Compound; Symmetry; Functional; EFG Vzz (Ga) [×10²¹ V/m²]; Ga quadrupolar asymmetry parameter ηQ; abs(CQ) for Ga [MHz]; Highest NQR transition frequency for Ga [MHz]; EFG Vzz (Ge) [×10²¹ V/m²]; Ge quadrupolar asymmetry parameter ηQ
Ba2GaGe; Amm2; r²SCAN; -3.06; 0.76; 12.6; 6.90; -5.79; 0.83